Computed values

RPBE run on Cu substituting for Si at the coincidence interface of tetragonal MoSi2(110) with Ta-terminated WC-type TaN(0001), one solute atom per 0.71 nm², matched at 4:9 surface cells, rotated by 0.1°, TaN strained by 2.8% and 2.5% (remark: not checked against measurements; an idealized interface, with no sites tried inside the TaN) finished: impurity segregation energy at the most favourable site with respect to a substitutional lattice site in bulk MoSi2 (negative = exothermic) = -0.97 eV
RPBE run on Mn_Mo substitution at the coincidence-site-lattice interface between tetragonal MoSi2(110) and β-Si3N4(0001), one solute per 0.53 nm² of interface, lattice-matched at 3:1 surface cells with a 29.9° twist, mismatch strain of 3.1% and 2.8% taken up by Si3N4 (remark: not checked against measurements; an idealized interface, with no sites tried inside the Si3N4) finished: impurity segregation energy at the most favourable site with respect to a substitutional lattice site in bulk MoSi2 (negative = exothermic) = -1.70 eV
r²SCAN run on W replacing Si at the (114)[1-10] STGB in C11b MoSi2, Si substitutional site, 0.2 Å off the boundary plane, 1 solute/0.81 nm² (remark: not checked against measurements) finished: bulk-to-segregation-site energy difference for the solute, substitutional in bulk MoSi2 as reference (negative = exothermic segregation) = -2.86 eV
PBEsol run on Sb substituting for Si at the coincidence interface of tetragonal MoSi2(110) with N-terminated TiN(111), one solute atom per 0.71 nm², matched at 4:9 surface cells, rotated by 0.1°, TiN strained by 0.9% and 0.6% (remark: not checked against measurements; an idealized interface, with no sites tried inside the TiN) finished: impurity segregation energy at the most favourable site with respect to a substitutional lattice site in bulk MoSi2 (negative = exothermic) = -1.72 eV
r²SCAN run on Mo-site Cu substitution at the coincidence interface joining tetragonal MoSi2(110) to N-terminated wurtzite AlN(000-1), substitutional at the Mo site under greatest compression, 0.71 nm² per solute, 4:9 supercell matching, rotation 0.1°, in-plane strain in AlN of -2.8% and -3.1% (remark: not checked against measurements; an idealized interface, with no sites tried inside the AlN) finished: bulk-to-segregation-site energy difference for the solute, substitutional in bulk MoSi2 as reference (negative = exothermic segregation) = -2.47 eV
r²SCAN run on copper substituted on an Mo site at the coincidence interface of tetragonal MoSi2(110) with Si-terminated 3C-polytype SiC(111), solute substitution for Mo at a distance of 3.4 Å from the interface plane, one solute per 0.71 nm², 4:9 surface-cell coincidence, 0.1° rotation, strain on SiC -2% and -2.3% (remark: not checked against measurements; an idealized interface, with no sites tried inside the SiC) finished: bulk-to-segregation-site energy difference for the solute, substitutional in bulk MoSi2 as reference (negative = exothermic segregation) = -0.26 eV
RPBE run on Sb substituting for Si at the coincidence interface of tetragonal MoSi2(110) with Ru(0001), one solute atom per 1.24 nm², matched at 7:19 surface cells, rotated by 4.2°, Ru strained by 1.6% and 1.3% (remark: not checked against measurements; an idealized interface, with no sites tried inside the Ru) finished: impurity segregation energy at the most favourable site with respect to a substitutional lattice site in bulk MoSi2 (negative = exothermic) = -0.45 eV